Computed values

RPBE//r2SCAN+rVV10 gives the reaction La-O-H* + Zr(NMe2)4 → La-O-Zr(NMe2)3* + HNMe2 (next cycle's ligand exchange; following O-H* + LaCp3 → O-La(C5H5)2* + CpH and then O-La(C5H5)2* + H2O → O-La(C5H5)(OH)* + CpH and then O-La(C5H5)(OH)* + H2O → O-La(OH)2* + CpH; the grafted La is bonded to two O and two OH of the surface) on α-cristobalite SiO2(101) with 4.9 single silanols per nm² (1.63 nm² cell) (remark: r2SCAN+rVV10 missed its lab check on barriers; a barrierless path may exist; a lower path may exist; other bonds change too; the starting surface has a lower form) a transition-state energy above the adsorbed reactants of 0.55 eV. ωB97M-V//r2SCAN+rVV10 gives the reaction O-H* + TiCl4 → O-TiCl3* + HCl (first ligand exchange) on hydroxylated bixbyite Y2O3(111) with 3.1 bridging OH/nm² (1.94 nm² cell) (remark: r2SCAN+rVV10 missed its lab check on barriers; a lower path may exist) a transition-state energy relative to the adsorbed state of 0.92 eV, a relative energy of the transition state (zero = separated reactants) of -2.37 eV and a ΔE‡_rev (adsorbed products) of 0.09 eV. rev-vdW-DF2 on r2SCAN+rVV10 geometries gives the reaction In-O + NH3 → In-NH2 + H-O of one molecule with one In-O bond in amorphous In2O3 (at one 2.15 Å bond picked as typical, with the attacked In bonded to 5 O, and the leaving O to 4 In at angles of 99°, 102° and 107° to the bond) (remark: barely checked against measurements; a learned potential made the glass; other bonds change too; probably about 0.2 eV too low, to judge by coupled cluster on molecules; the search is unsure in glasses with a metal; includes the molecule's move from another atom, where it may react more easily; next to no barrier is left with zero-point energy; the attacked bond doesn't fully break) an activation energy Ea from the lowest-energy pre-reaction state at the bond of 0.04 eV. HSE06-D3(BJ)//r2SCAN+rVV10 with a CCSD(T) cluster correction predicts that the reaction N-H* + SiHMe3 → N-SiMe3* + H2 (first ligand exchange) on β-Si3N4(0001) terminated with 6.0 NH2 and 6.0 NH groups per nm² (1.50 nm² cell) (remark: r2SCAN+rVV10 missed its lab check on barriers) has a transition-state energy above the adsorbed reactants of 1.93 eV, a transition state energy ETS referenced to the non-interacting reactants of 1.53 eV, a ΔE‡_rev (adsorbed products → TS) of 2.44 eV and an overall barrier for reaction and desorption, taken as the largest uphill energy difference from any earlier to any later state of 1.93 eV. r2SCAN+rVV10 gives the reaction Ge2H6(g) → Ge2H5* + H* (dissociative adsorption) at the two atoms of the upper terrace's last dimer (bare Si and bare Si) on otherwise hydrogen-covered silicon (001)-(2×1) surface with SB steps in the rebonded configuration (4.73 nm² cell) (remark: this method missed its lab check on barriers) a transition-state energy relative to the adsorbed state of 0.16 eV, a relative energy of the transition state (zero = separated reactants) of -0.22 eV, a reverse activation energy of 2.35 eV and an overall kinetic barrier (largest cumulative energy climb between any state and a later one) of 0.16 eV. r2SCAN+rVV10 gives the reaction Si-H + HBr → Si-Br + H2 of one molecule with one Si-H bond in Si-rich a-SiN:H with 13 at.% H (Si52N56H16 model) (at the bond with the lowest transition state found) (remark: barely checked against measurements; the glass is a bond-switching model; probably about 0.2 eV too low, to judge by coupled cluster on molecules; the molecule may have easier ways to react) an activation energy Ea from the lowest-energy pre-reaction state at the bond of 0.30 eV. r2SCAN+rVV10 predicts that the reaction O-H* + SbCl3 → O-SbCl2* + HCl (first ligand exchange) on hydroxylated alpha-Al2O3 (0001) surface with 15.3 bridging OH groups per square nanometre (1.37 nm² cell) (remark: this method missed its lab check on barriers; a higher saddle may lie on the way) has a transition-state energy relative to the adsorbed state of 0.88 eV, a relative energy of the transition state (zero = separated reactants) of -0.08 eV and a reverse barrier from an intermediate of 0.75 eV. rev-vdW-DF2//r2SCAN+rVV10 gives the reaction CH3* + H* → CH2* + H2(g) (elimination from an adsorbed fragment; the group's H leaves with the other site's H) at two bonded surface atoms (Si-CH3 and C-H) on (11-20)-oriented 4H-SiC with an otherwise H-saturated surface (1.07 nm² cell) (remark: not checked against measurements) a reaction barrier of 4.36 eV. rev-vdW-DF2//r2SCAN+rVV10 predicts that the reaction Ge-H* + SiH(NMe2)3 → Ge-SiH(NMe2)2* + HNMe2 (ligand exchange on a hydrogen-ended surface) on Ge(100)-(2×1) with H-Ge-Ge-H surface dimers (1.28 nm² cell) (remark: not checked against measurements) has a transition-state energy relative to the adsorbed state of 0.69 eV, a relative energy of the transition state (zero = separated reactants) of 0.17 eV and a ΔE‡_rev (adsorbed products) of 0.15 eV. ωB97M-V//r2SCAN+rVV10 gives the reaction O-H* + TiBr4 → O-TiBr3* + HBr (first ligand exchange) on hydroxylated anatase TiO2(001), with 4.7 terminal OH per nm² (1.28 nm² cell) (remark: r2SCAN+rVV10 missed its lab check on barriers; a lower path may exist; other bonds change too) a transition-state energy relative to the adsorbed state of 0.98 eV and an energetic span of the reaction path, desorption included (largest rise from any state to a later one) of 0.98 eV. HSE06-D3(BJ)//r2SCAN+rVV10 predicts that the reaction AsH3(g) → AsH2* + H* (dissociative adsorption; AsH2 goes to the Al atom and H to the Sb atom) at two bonded surface atoms (bare Al and bare Sb) on clean AlSb(110) (1.61 nm² cell) (remark: r2SCAN+rVV10 missed its lab check on barriers; a higher saddle may lie on the way) has a transition-state energy relative to the adsorbed state of 1.10 eV, a relative energy of the transition state (zero = separated reactants) of 0.09 eV and a reverse activation energy of 0.61 eV. rev-vdW-DF2//r2SCAN+rVV10 gives the reaction O-BCl2* + H2O → O-BCl(OH)* + HCl (co-reactant's ligand exchange; following O-H* + BCl3 → O-BCl2* + HCl; the grafted B is bonded to two O of the surface) on hydroxylated monoclinic HfO2(-111), with 2.3 terminal OH and 2.3 bridging OH per nm² (1.31 nm² cell) (remark: r2SCAN+rVV10 missed its lab check on barriers; the barrier may be largely the molecule's release from another site; the reference surface relaxed to a lower form) a transition-state energy above the adsorbed reactants of 1.58 eV and a transition state energy ETS referenced to the non-interacting reactants of 0.43 eV.